First-principles data

Formula & Space group & Theory & Density [g/cm³] & Mean distance to the nearest neighbour [Å] & Lattice constant a [Å] & Lattice constant b [Å] & Lattice constant c [Å] & Β of the conventional cell [°] \\
\hline
ScAl3N4 & Cm & GGA-PBE & 3.261 & 1.923 & 11.65 & 3.226 & 5.630 & 118.9 \\